Computed values

Calculations on BaCd2P2(11-20) surface (No. 164) (6.7 Å thick film) with HSE06@PBE yield an electron affinity of 3.08 eV.

With HSE, we obtain for a two-dimensional (2D) nanosheet of GeBiSbTe4 (No. 160) (N = 2 layers) (remark: doubtful) an electron affinity of 4.10 eV.